the reaction Ir(CH2CHCH2)(CO)* → Ir(CO)* + CH2CHCH2* on Ir(100) by rev-vdW-DF2 => Ir-C bond length in the transition state (breaking bond) 3.20 Å, modulus of the imaginary harmonic frequency of the transition structure on a rigid slab 168 1/cm, q_ads(TS), net Bader charge -0.20 e, ΔZPE‡ (forward) -0.02 eV
dehydrated a-SiO₂ (strained, exposed Si sites, 1.4 free OH nm⁻²), Si atom (bonded to 4 O) of intact adsorbed Si(OEt)4, areal coverage of 0.69 per square nanometer by HSE06 ΔSCF on r2SCAN+rVV10 geometries (remark: its lab check passed, but had no case like this; one small patch, and a learned potential made the glass; the surface is metastable, as it has a lower form; at best metastable, as a reacted form is lower) => Si 2p3/2 binding energy (referenced to the vacuum level of the adsorbate-free surface, calibrated to one measured line) 109.08 eV, Si 2p3/2 relative binding energy (substrate line set to zero) 0.22 eV
polar orthorhombic HfO₂ (space group Pca2₁), pair made of a N-for-O substitution and a Si-for-Hf substitution, charge +3, at a 3-fold site of O, C1 symmetry, local vibrational mode: the highest of 2 by DFT-r2SCAN (remark: its lab check passed, but had no case like this) => harmonic frequency 958 1/cm, harmonic vibrational frequency with the defect's ¹⁴N replaced by ¹⁵N 938 1/cm, ω_harm (defect ²⁸Si → ³⁰Si) 956 1/cm
clean Au(111) surface, surface Au atom (bonded to 9 Au, and to N of the adsorbate; 0.2 Å above the adsorbate-free surface's top heavy atom; one of 2 alike) beside the adsorbed product of the step SiMe3(NMe2) → SiMe3* + NMe2*, areal coverage of 0.86 per square nanometer by PBEsol ΔSCF on r2SCAN+rVV10 geometries (remark: its lab check passed, but had no case like this; the real surface's full reconstruction is left out; the product may have lower forms) => BE(Au 4f7/2) relative to the Fermi edge with single-line experimental calibration 83.49 eV, Au 4f7/2 relative binding energy (substrate line set to zero) -0.45 eV
organosilicate glass (SiCOH) with CH3/Si = 1 (Si₂₂C₂₂O₃₃H₆₆ model), reaction Si-CH3 + H2S → Si-SH + CH4 of one molecule with one Si-CH3 bond, attack at the Si of one SiO3C1 unit, 1.85 Å bond taken as typical, leaving C attached to 3 H and 1 Si at 110°, 111° and 112° to this bond by transition-state theory on r2SCAN+rVV10 (remark: not checked against measurements; the glass is a bond-switching model; may be several orders of magnitude too high; no tunnelling or back reaction) => log10 of the rate constant in s⁻¹ from the pre-reaction complex at 25 °C -32.4, lg r at 25 °C (reaction frequency r per bond in s⁻¹, gas uptake equilibrated at 1 bar) -33.3
dissociation of adsorbed HI into H and I on the mixed Al/Co-terminated (110) surface of CoAl at a precoverage of 3.3 I per nm², slab cell with a surface area of 0.91 nm² by harmonic transition-state theory on r2SCAN+rVV10//rev-vdW-DF2 (remark: the same calculation in rev-vdW-DF2 missed its lab check on clean surfaces' barriers; the saddle is mainly another motion than the bond's breaking; the slab's lower magnetic state isn't used) => lg(k_fwd/s⁻¹) at 200 °C 12.5, lg(k_fwd/s⁻¹) at 300 °C 12.5, lg(k_fwd/s⁻¹) at 400 °C 12.5, log10 of the reverse reaction rate per site in s⁻¹ at unit coverages and 300 °C -11.4
amorphous ternary oxide containing indium and zinc in a mole ratio of 2 to 1, In atom (bonded to 5 O; 3.40 Å from the defect) at an O vacancy (charge +2; the missing O was bonded to 3 In; nearest metals In at 2.0 Å, In at 2.0 Å, In at 2.2 Å, In at 3.4 Å and In at 3.4 Å) by LAK on r2SCAN geometries (remark: such values missed their lab check, which had only other elements; a learned potential made the glass) => ¹¹⁵In C_Q 148 MHz
interstitial Si near the interface of HfO2/SiO2 on Si(001), 2.2 Å into the amorphous SiO2 from interface 2, the first interface of SiO2 with HfO2, bonded to 4 O at charge +2, bonded to 2 O at charge 0 by HISS (remark: one site in one model; includes a wider rearrangement of the stack; the defect moves or rebonds away from this site; not converged with the cell's size; its depth differs with its charge; the same calculation in HSE06 missed its lab check) => thermodynamic transition level ε(+2/0) relative to the Si valence band maximum 1.06 eV
non-crystalline Ga₂O₃, O atom (bonded to 3 Ga at 1.86 to 2.00 Å), quenched structure 7, no defects by r2SCAN with semicore states (remark: such values missed their lab check; a learned potential made the glass) => ¹⁷O NMR quadrupolar coupling parameter C_Q 6.31 MHz
amorphous In-Ga-Zn oxide (In:Ga:Zn = 5:1:6), O atom (bonded to 1 In and 3 Zn; to 2 In and 2 Zn without the defect; 2.88 Å from the defect) at an O vacancy holding one H (charge -1; as H on metal; the missing O was bonded to 4 Zn; nearest metals Zn at 1.8 Å, Zn at 1.9 Å, Zn at 2.1 Å, Zn at 2.1 Å and Ga at 3.5 Å) by LAK on r2SCAN geometries (remark: such values missed their lab check; a learned potential made the glass; it may ionize in a larger cell; metals trap two of the electrons, and in HSE06 such forms are almost never as stable as charge +1) => ¹⁷O NMR quadrupolar coupling parameter C_Q 3.12 MHz
O₃(ads) → O₂(ads) + O(ads) on Rh(211) at a CH₂CHCH₂ precoverage of 2.8 nm⁻², slab cell with a surface area of 1.07 nm² by RPBE//rev-vdW-DF2 (remark: the layer rearranges into a higher form than its reference, and a lower one may exist; no saddle, as the path falls straight to the products) => maximum of the proposed path's energy profile (separately adsorbed products set to zero) 2.31 eV, Ea,app along the proposed path (gas-phase reactant as reference) -1.56 eV
Pd₂Si (space group P6̄2m), Mg diffusion via vacancies, substituting for Pd, as a complex with a vacant Pd site by optB86b-vdW on r2SCAN geometries (remark: the same calculation in r2SCAN missed its lab check; the whole cell distorts, so it may depend on the cell's size) => activation energy of diffusion at a fixed vacancy concentration 1.23 eV